Simulation summary

hydroxylated β-Ga2O3(010), with 5.8 terminal OH and 5.8 bridging OH per nm², reaction O-H* + Si2Cl6 → O-Si(SiCl3)Cl2* + HCl (first ligand exchange; SiCl3 = trichlorosilyl), 1.37 nm² cell by RPBE//r²SCAN+rVV10 (remark: r2SCAN+rVV10 missed its lab check on barriers; a lower path may exist) → activation barrier relative to the adsorbed state 0.12 eV, apparent activation energy (TS relative to the separated reactants) 1.11 eV, reverse activation barrier measured from the adsorbed final state 0.40 eV, energetic span of the reaction path, desorption included (largest rise from any state to a later one) 1.11 eV
Cu2O(100) with 5.6 bridging OH per nm² (a model of copper's native oxide), reaction Hf(OtBu)4 → Hf(OtBu)3* + OtBu* (with further changes of bonds; Hf(OtBu)4 = tetrakis(tert-butoxo)hafnium), 1.43 nm² cell by r²SCAN+rVV10 (remark: this method missed its lab check on barriers; crowded by its periodic images; includes a rearrangement of the surface) → activation energy from the adsorbed state 0.67 eV
Si(100)-(2×1), with one H on each dimer atom, reaction Si-H* + TiI4 → Si-I* + TiHI3, 1.18 nm² cell by r²SCAN+rVV10 (remark: this method missed its lab check on barriers) → activation energy from the adsorbed state 1.06 eV, apparent barrier (transition state vs. separated reactants) 0.61 eV
Si0.5Ge0.5(100), with OH on each dimer's Si and H on its Ge, on alternate sides of the row, etch step (*Ge)(*GeH)(*Si)Si(OH) + HBr(g) → (*Ge)(*GeH)SiBr(OH) + *SiH (HBr breaking the Si-Si back bond), at the Si that starts bonded to O at 1.66, Si at 2.36, Ge at 2.40 and Ge at 2.47 Å, whose 2.36 Å bond breaks, 1.22 nm² cell by r²SCAN+rVV10 (remark: this method missed its lab check on barriers; a lower path may exist; one random arrangement of the alloy; other bonds change too) → activation barrier relative to the adsorbed reactants 1.15 eV, E(TS) − E(separated reactants) 0.69 eV, back-reaction barrier 1.36 eV
clean (110) surface of GaAs, reaction MoO2Cl2 → MoO2Cl* + Cl* (dissociative adsorption), 1.35 nm² cell by HSE06-D3(BJ)//r²SCAN+rVV10 (remark: r2SCAN+rVV10 missed its lab check on barriers) → activation barrier relative to the adsorbed state 0.23 eV, apparent activation energy (TS relative to the separated reactants) -1.38 eV, reverse barrier height E_b,rev 0.61 eV
disordered RuO₂ adlayer on Ru(0001) with surface OH coverage of 3.8 per nm² (model of native RuOx on Ru), reaction AcOH → OAc* + H* (by O-H scission; AcOH = acetic acid), 1.57 nm² cell by RPBE//r²SCAN+rVV10 (remark: r2SCAN+rVV10 missed its lab check on barriers; a lower path may exist; its electronic state is in doubt; one patch of a glass that a learned potential made; the saddle may be that of another motion) → activation energy from the adsorbed state 0.47 eV, apparent barrier (transition state vs. separated reactants) 0.26 eV
amorphous Hf2Si2O5N2, reaction Hf-N + NH3 → Hf-NH2 + H-N of one molecule with one Hf-N bond, at one 2.33 Å bond picked as typical, with the attacked Hf bonded to 6 O and 1 N, and the leaving N to 1 Si and 3 Hf at angles of 90°, 101° and 114° to the bond by r²SCAN+rVV10 (remark: barely checked against measurements; a learned potential made the glass; other bonds change too; probably about 0.2 eV too low, to judge by coupled cluster on molecules; the search is unsure in glasses with a metal; includes the molecule's move from another atom, where it may react more easily) → E_a (from the molecule's lowest state next to the bond) 1.35 eV
bare Ge(001)-(2×1) surface, biaxial strain −3.0%, reaction PH3(g) → PH2* + H* (dissociative adsorption) at the two atoms of one dimer (bare Ge and bare Ge), 2.41 nm² cell by HSE06-D3(BJ)//r²SCAN+rVV10 (remark: r2SCAN+rVV10 missed its lab check on barriers) → activation barrier relative to the adsorbed state 1.05 eV, apparent activation energy (TS relative to the separated reactants) -0.12 eV, reverse barrier height E_b,rev 1.48 eV